First-principles data

Formula; Symmetry; Method; Result
Hf2GeSi; P21/m; DFT (r2SCAN); "interband ε2 (3 eV) 14; interband ε2 (5 eV) 12"
tetragonal Sc4Pd5Cu; #123; DFT (r2SCAN); "interband ε2 (0.5 eV) 47; interband ε2 (0.75 eV) 25; interband ε2 (1 eV) 19; interband ε2 (1.25 eV) 12; interband ε2 (1.5 eV) 9.4; interband ε2 (2 eV) 8.7"
La7Sb; Fm-3m; DFT (r2SCAN); "interband ε2 (0.5 eV) 169; interband ε2 (0.75 eV) 106; interband ε2 (1 eV) 63; interband ε2 (1.25 eV) 35; interband ε2 (1.5 eV) 26; interband ε2 (2 eV) 18"
TiNb2Pt; Ama2; DFT (r2SCAN); "interband ε2 (3 eV) 15; interband ε2 (5 eV) 13"
rhombohedral MgHf4Te8; #166; r2SCAN+rVV10; "interband ε2 (3 eV) 4.2; interband ε2 (5 eV) 11"
tetragonal Ba2Pt3ZnSi4; #115; DFT (r2SCAN); "interband ε2 (0.5 eV) 65; interband ε2 (0.75 eV) 36; interband ε2 (1 eV) 24; interband ε2 (1.25 eV) 22; interband ε2 (1.5 eV) 20; interband ε2 (2 eV) 15"
rhombohedral AgAl6; #148; DFT (r2SCAN); "interband ε2 (0.5 eV) 207; interband ε2 (0.75 eV) 138; interband ε2 (1 eV) 65; interband ε2 (1.25 eV) 40; interband ε2 (1.5 eV) 31; interband ε2 (2 eV) 31"
monoclinic Ca3Zn2In4; #12; DFT (r2SCAN); "interband ε2 (0.5 eV) 26; interband ε2 (0.75 eV) 15; interband ε2 (1 eV) 35; interband ε2 (1.25 eV) 30; interband ε2 (1.5 eV) 36; interband ε2 (2 eV) 24"
tetragonal MgMnPt2; #139; DFT (r2SCAN); "interband ε2 (3 eV) 13; interband ε2 (5 eV) 7.5"
orthorhombic MgPt2Si; #63; DFT (r2SCAN); "interband ε2 (3 eV) 13; interband ε2 (5 eV) 7.6"
tetragonal Sc6InAl; #123; DFT (r2SCAN); "interband ε2 (0.5 eV) 53; interband ε2 (0.75 eV) 37; interband ε2 (1 eV) 30; interband ε2 (1.25 eV) 33; interband ε2 (1.5 eV) 28; interband ε2 (2 eV) 15"
tetragonal CeTl2Sn; #123; DFT (r2SCAN); "interband ε2 (3 eV) 11; interband ε2 (5 eV) 5.9"
hexagonal YTe; #194; r2SCAN+rVV10; "interband ε2 (3 eV) 2.9; interband ε2 (5 eV) 8.2"
tetragonal Pt9ZnSn2; #123; DFT (r2SCAN); "interband ε2 (3 eV) 18; interband ε2 (5 eV) 7.3"
orthorhombic HoTe3; #63; r2SCAN+rVV10; "interband ε2 (3 eV) 7.7; interband ε2 (5 eV) 11"
hexagonal LaRh6SiSb3; #187; DFT (r2SCAN); "interband ε2 (3 eV) 13; interband ε2 (5 eV) 9.0"
orthorhombic Lu5Au2Te2; #64; r2SCAN+rVV10; "interband ε2 (3 eV) 7.2; interband ε2 (5 eV) 9.4"
orthorhombic Hf2NbC3; #62; DFT (r2SCAN); "interband ε2 (3 eV) 12; interband ε2 (5 eV) 10"
tetragonal BaPdSn2Ge; #107; DFT (r2SCAN); "interband ε2 (3 eV) 14; interband ε2 (5 eV) 5.6"
orthorhombic HfZrZn; #69; DFT (r2SCAN); "interband ε2 (3 eV) 14; interband ε2 (5 eV) 7.2"
Sr3In4Sn4; Immm; DFT (r2SCAN); "interband ε2 (0.5 eV) 56; interband ε2 (0.75 eV) 40; interband ε2 (1 eV) 37; interband ε2 (1.25 eV) 37; interband ε2 (1.5 eV) 30; interband ε2 (2 eV) 22"
rhombohedral Zn2InAl; #166; DFT (r2SCAN); "interband ε2 (0.5 eV) 135; interband ε2 (0.75 eV) 74; interband ε2 (1 eV) 33; interband ε2 (1.25 eV) 27; interband ε2 (1.5 eV) 29; interband ε2 (2 eV) 40"
VFeZn; P3m1; DFT (r2SCAN); "interband ε2 (3 eV) 17; interband ε2 (5 eV) 6.5"
monoclinic Sr3Ga2; #15; DFT (r2SCAN); "interband ε2 (0.5 eV) 32; interband ε2 (0.75 eV) 26; interband ε2 (1 eV) 24; interband ε2 (1.25 eV) 27; interband ε2 (1.5 eV) 26; interband ε2 (2 eV) 11"
tetragonal SrNi2Al9; #141; DFT (r2SCAN); "interband ε2 (0.5 eV) 140; interband ε2 (0.75 eV) 78; interband ε2 (1 eV) 56; interband ε2 (1.25 eV) 50; interband ε2 (1.5 eV) 40; interband ε2 (2 eV) 27"
orthorhombic YRuZn; #62; DFT (r2SCAN); "interband ε2 (0.5 eV) 71; interband ε2 (0.75 eV) 59; interband ε2 (1 eV) 44; interband ε2 (1.25 eV) 36; interband ε2 (1.5 eV) 33; interband ε2 (2 eV) 27"
Sc4SiC2Bi; P-6m2; DFT (r2SCAN); "interband ε2 (0.5 eV) 9.5; interband ε2 (0.75 eV) 9.1; interband ε2 (1 eV) 8.3; interband ε2 (1.25 eV) 17; interband ε2 (1.5 eV) 24; interband ε2 (2 eV) 15"
orthorhombic Ti3C2N; #71; DFT (r2SCAN); "interband ε2 (3 eV) 14; interband ε2 (5 eV) 11"
cubic Ti3Rh; #223; DFT (r2SCAN); "interband ε2 (3 eV) 12; interband ε2 (5 eV) 9.4"
orthorhombic MgNi2P; #63; DFT (r2SCAN); "interband ε2 (0.5 eV) 33; interband ε2 (0.75 eV) 28; interband ε2 (1 eV) 20; interband ε2 (1.25 eV) 17; interband ε2 (1.5 eV) 18; interband ε2 (2 eV) 17"
LaYGaSi; Amm2; DFT (r2SCAN); "interband ε2 (0.5 eV) 27; interband ε2 (0.75 eV) 17; interband ε2 (1 eV) 17; interband ε2 (1.25 eV) 18; interband ε2 (1.5 eV) 15; interband ε2 (2 eV) 17"
Ti3FeB7; Cmcm; DFT (r2SCAN); "interband ε2 (0.5 eV) 72; interband ε2 (0.75 eV) 38; interband ε2 (1 eV) 25; interband ε2 (1.25 eV) 24; interband ε2 (1.5 eV) 26; interband ε2 (2 eV) 21"